Calculated properties

We ran r²SCAN+rVV10 on an m-HfO2 (001) slab in vacuum (P21/c, 12 cation layers) (unpassivated) (remark: not checked against measurements) and found that its surface stress along the cell's 5.09 Å edge (positive if tensile) is 3.12 N/m, its surface stress perpendicular to the cell's 5.09 Å edge (positive if tensile) is 4.00 N/m and its magnitude of the shear surface stress along the cell's 5.09 Å edge is 5.69 N/m.